DFT results

compound	case	theory	remark	result
Ru(0001) (clean surface)	reaction [C3H8N]* + HfCl4 → Cl* + [C3H8N]HfCl3* at a full inhibitor layer of trimethylamine (bound by NMe3 → C3H8N* + ½ H2; 3.2 per nm²), A = 1.57 nm² per cell	rev-vdW-DF2//r2SCAN+rVV10	not checked against measurements; the top may be a constrained point on the way into the layer	saddle-point energy relative to the isolated reactants 0.07 eV
amorphous SiO2 with 4.1 OH per nm²	reaction O-[C4H12NSi]* + Hf(MeCp)2Me2 → O-Hf(MeCp)2Me* + [C4H12NSi]Me (Hf(MeCp)2Me2 = dimethylbis(methylcyclopentadienyl)hafnium) at a full inhibitor layer of bis(dimethylamino)dimethylsilane (bound by SiMe2(NMe2)2 + H* → SiC4H12N* + C2H7N; 2.1 per nm²), 1.45 nm² cell	rev-vdW-DF2//r2SCAN+rVV10	not checked against measurements; a higher saddle may lie on the way; from a constrained structure, not a true saddle; one patch of a glass that a learned potential made; the slab has a lower form	saddle-point energy relative to the isolated reactants 1.88 eV; surface reaction barrier starting from the adsorbed state 2.70 eV
low-k organosilicate glass (SiCOH) with a 1:1 CH3:Si ratio (Si22C22O33H66 supercell)	reaction Si-O + HBr → Si-Br + H-O of one molecule with one Si-O bond, at one 1.64 Å bond picked for a low transition state, with the attacked Si bonded to O at 1.61, O at 1.64, O at 1.64 and C at 1.84 Å, and the leaving O to 2 Si at an angle of 127° to the bond	r2SCAN+rVV10	barely checked against measurements; the glass is a bond-switching model; probably about 0.2 eV too low, to judge by coupled cluster on molecules	reaction barrier measured from the free molecule and the empty glass 0.89 eV; activation energy relative to the molecule's lowest-energy state next to the bond 1.37 eV
amorphous HfO2 with 6.7 OH per nm²	reaction Hf(NMe2)4 → HfC8H24N4(H)* (in which the surface's O-H bond parts, with what it took from the surface in brackets; Hf(NMe2)4 = tetrakis(dimethylamido)hafnium) at a full inhibitor layer of CF3COOH (bound by CF3COOH + OH* → C2O2F3* + H2O; 4.2 per nm²), less one molecule per cell,, 1.19 nm² cell	HSE06-D3(BJ)//r2SCAN+rVV10	not checked against measurements; from a constrained structure, not a true saddle; one patch of a glass that a learned potential made	saddle-point energy relative to the isolated reactants -0.56 eV; surface reaction barrier starting from the adsorbed state 0.31 eV; E_TS(inhibited) − E_TS(uninhibited), each at its best site 1.91 eV
Cu(111) (clean surface)	reaction [C5H7O2]* + Ru(dmbd)(CO)3 → [C5H7O2]Ru(dmbd)(CO)2* + CO (Ru(dmbd)(CO)3 = tricarbonyl(2,3-dimethylbutadiene)ruthenium) at a full inhibitor layer of acetylacetone (enol) (bound by Hacac → C5H7O2* + ½ H2; 2.7 per nm²), A = 1.48 nm² per cell	rev-vdW-DF2//r2SCAN+rVV10	not checked against measurements	saddle-point energy relative to the isolated reactants 1.53 eV; surface reaction barrier starting from the adsorbed state 1.99 eV; ΔE_rxn (separated reactants → adsorbed products) 1.35 eV; reaction energy to the fully separated products, referenced to the separated reactants 1.48 eV
amorphous Al2O3 with 7.2 OH per 100 Å² of surface	reaction [CHO2]* + MoCl5 → Cl* + [CHO2]MoCl4* at a full inhibitor layer of HCOOH (bound by HCOOH + OH* → CHO2* + H2O; 4.5 per nm²), A = 1.11 nm² per cell	optB88-vdW//r2SCAN+rVV10	not checked against measurements; an unconfirmed saddle; one patch of a glass that a learned potential made; the slab has a lower form	saddle-point energy relative to the isolated reactants -0.24 eV; surface reaction barrier starting from the adsorbed state 1.23 eV
porous low-k organosilicate glass (SiCOH) with two methyl groups per three Si atoms (simulated as Si27C18O45H54)	reaction Si-CH3 + H2O → Si-OH + CH4 of one molecule with one Si-CH3 bond, attack on Si bonded to 3 O and 1 C, cleaving one typical 1.84 Å bond to C that carries 3 H and 1 Si, at 110°, 111° and 111° to that bond	rev-vdW-DF2 on r2SCAN+rVV10 geometries	barely checked against measurements; the glass is a bond-switching model; probably about 0.2 eV too low, to judge by coupled cluster on molecules	reaction barrier measured from the free molecule and the empty glass 1.80 eV; activation energy relative to the molecule's lowest-energy state next to the bond 2.24 eV
amorphous Si3N4 surface with 4.3 NH2 nm⁻² and 4.3 NH nm⁻²	reaction N-[C3H7Cl2Si]* + Hf(NMe2)4 → N-Hf(NMe2)3* + [C3H7Cl2Si]NMe2 (Hf(NMe2)4 = tetrakis(dimethylamido)hafnium) at a full inhibitor layer of trichloro(propyl)silane (bound by Si(nPr)Cl3 + H* → SiC3H7Cl2* + HCl; 2.6 per nm²), A = 1.16 nm² per cell	r2SCAN+rVV10	not checked against measurements; from a constrained structure, not a true saddle; its edge-sharing tetrahedra may be unusually reactive; one patch of a glass that a learned potential made; the slab has a lower form	saddle-point energy relative to the isolated reactants 4.83 eV; surface reaction barrier starting from the adsorbed state 5.63 eV
bare W(110)	reaction [C2H3O2]* + Hf(OiPr)4 → OiPr* + [C2H3O2]Hf(OiPr)3* (Hf(OiPr)4 = tetraisopropoxohafnium) at a full inhibitor layer of acetic acid (bound by AcOH → C2H3O2* + ½ H2; 7.4 per nm²), less one molecule per cell,, 1.48 nm² cell	r2SCAN+rVV10	not checked against measurements; from a constrained structure, not a true saddle	saddle-point energy relative to the isolated reactants 3.54 eV; surface reaction barrier starting from the adsorbed state 4.30 eV
a-HfSiO4	reaction Hf-O + H2 → Hf-H + H-O of one molecule with one Hf-O bond, attack on the Hf of one HfO7 unit, at a 1.94 Å bond selected for a low-lying TS and product, leaving O shared by 2 Hf at an angle of 122°	rev-vdW-DF2 on r2SCAN+rVV10 geometries	barely checked against measurements; a learned potential made the glass; other bonds change too; probably about 0.2 eV too low, to judge by coupled cluster on molecules; the search is unsure in glasses with a metal; the attacked bond doesn't fully break	reaction barrier measured from the free molecule and the empty glass 1.03 eV; activation energy relative to the molecule's lowest-energy state next to the bond 0.62 eV
amorphous SiBCN (hydrogen content 8 at.%, cell composition Si28B24N54C8H10)	reaction Si-C + H2O → Si-OH + H-C of one molecule with one Si-C bond, attack on Si bonded to 2 N and 2 C, cleaving one typical 1.9 Å bond to C that carries 2 B and 2 Si, at 95°, 115° and 130° to that bond	r2SCAN+rVV10	barely checked against measurements; the glass is a bond-switching model; other bonds change too; this glass's gap and easiest reactions may be those of defects; probably about 0.2 eV too low, to judge by coupled cluster on molecules; the attacked bond doesn't fully break	reaction barrier measured from the free molecule and the empty glass 2.23 eV; activation energy relative to the molecule's lowest-energy state next to the bond 2.52 eV
a-Hf2Si2O5N2	reaction Si-N + NH3 → Si-NH2 + H-N of one molecule with one Si-N bond, single representative site, d(Si–N) = 1.72 Å, attacked Si coordination: 2 O + 2 N, leaving N coordination: 3 Si, ∠Si–N–Si = 109° and 128° to the breaking bond	r2SCAN+rVV10	barely checked against measurements; a learned potential made the glass; other bonds change too; probably about 0.2 eV too low, to judge by coupled cluster on molecules; the search is unsure in glasses with a metal; the attacked bond doesn't fully break	reaction barrier measured from the free molecule and the empty glass 2.10 eV; activation energy relative to the molecule's lowest-energy state next to the bond 1.84 eV
amorphous WO3 with 4.1 OH/nm² (model of the native oxide on W)	reaction MoCl5 → MoCl4* + Cl* at a full inhibitor layer of butanethiol (bound by BuSH + OH* → C4H9S* + H2O; 4.1 per nm²), A = 1.46 nm² per cell	HSE06-D3(BJ)//r2SCAN+rVV10	not checked against measurements; from a constrained structure, not a true saddle; one patch of a glass that a learned potential made	saddle-point energy relative to the isolated reactants -1.12 eV; E_TS(inhibited) − E_TS(uninhibited), each at its best site -0.17 eV
amorphous TiO2 with 4.1 OH per nm²	reaction O-H* + HfCl4 → O-HfCl3* + HCl at a full inhibitor layer of trimethoxy(propyl)silane (bound by Si(nPr)(OMe)3 + H* → SiC5H13O2* + CH4O; 2.0 per nm²), 1.46 nm² cell	rev-vdW-DF2//r2SCAN+rVV10	not checked against measurements; from a constrained structure, not a true saddle; one patch of a glass that a learned potential made; the top may be a constrained point on the way into the layer	saddle-point energy relative to the isolated reactants -0.30 eV; E_TS(inhibited) − E_TS(uninhibited), each at its best site 0.87 eV
borophosphosilicate glass with three B and two P to 14 Si (modelled as Si28B6P4O75)	reaction Si-O + H2 → Si-H + H-O of one molecule with one Si-O bond, at one 1.61 Å bond picked for a low transition state, with the attacked Si bonded to 4 O, and the leaving O to 2 Si at an angle of 149° to the bond	rev-vdW-DF2 on r2SCAN+rVV10 geometries	barely checked against measurements; the glass is a bond-switching model; other bonds change too; probably about 0.2 eV too low, to judge by coupled cluster on molecules	reaction barrier measured from the free molecule and the empty glass 1.72 eV; activation energy relative to the molecule's lowest-energy state next to the bond 1.53 eV
bare (100) face of TiN	reaction [C6H6N]* + Ru(EtCp)2 → EtCp* + [C6H6N]Ru(EtCp)* (Ru(EtCp)2 = bis(ethylcyclopentadienyl)ruthenium) at a full inhibitor layer of aniline (bound by aniline → C6H6N* + ½ H2; 4.5 per nm²), less one molecule per cell,, A = 1.78 nm² per cell	rev-vdW-DF2//r2SCAN+rVV10	not checked against measurements; a lower path may exist; from a constrained structure, not a true saddle	saddle-point energy relative to the isolated reactants 4.47 eV